Q: What does r2SCAN+rVV10 give for Ba4LaSbSe4(100) (I4/m, no. 87)?
A: The surface energy γ is 0.57 J m⁻².

Q: What does DFT-r2SCAN give for orthorhombic tantalum(V) nitride(023)?
A: The surface energy γ is 1.29 J m⁻².

Q: What does r2SCAN+rVV10 give for CuMg2InSe4(001) (Cm, no. 8)?
A: The surface energy γ is 0.54 J m⁻².

Q: What does r2SCAN+rVV10 give for a (103)-oriented surface of NbSe (niobium monoselenide) (I41md, no. 109)?
A: The surface energy γ is 1.09 J m⁻².

Q: What does DFT-PBEsol give for the (110) surface of Os2Si2TeSe (P21) (remark: may be polar)?
A: The surface energy γ is 1.40 J m⁻².

Q: What does DFT-r2SCAN give for Zr15GeO32(112) (I-42m, no. 121)?
A: The surface energy γ is 1.26 J m⁻².

Task: estimate the DFT-r2SCAN result for a (001)-oriented surface of LiCaPO4 (lithium calcium phosphate) (I-4, no. 82).
Answer: surface energy γ 0.79 J m⁻²

Task: estimate the DFT-r2SCAN result for the (130) surface of BaCuSi (C2/m).
Answer: surface energy γ 0.72 J m⁻²

Q: What does DFT-r2SCAN give for Li2Ca2SiTe(001) (Pmc21, no. 26) (remark: may be polar)?
A: The surface energy γ is 0.71 J m⁻².

Q: What does DFT-r2SCAN give for Ca2MgN2(010) (Cmc21, no. 36)?
A: The surface energy γ is 1.09 J m⁻².

Q: What does r2SCAN+U+rVV10 give for a (001)-oriented surface of CuO (cupric oxide) (P-1, no. 2)?
A: The surface energy γ is 1.43 J m⁻².

Task: estimate the r2SCAN+U result for Ni8Cr2O11(10-1) (P-1, no. 2).
Answer: surface energy γ 1.69 J m⁻²